First-principles data

2H-WS2 in P63/mmc, vacancy of W next to interstitial H by DFT-HSE06 -> (0/-) thermodynamic transition level above the valence band edge 0.34 eV, (0/-) thermodynamic transition level below the conduction band edge 1.17 eV, (-/2-) thermodynamic transition level above the valence band edge 0.88 eV, (-/2-) thermodynamic transition level below the conduction band edge 0.63 eV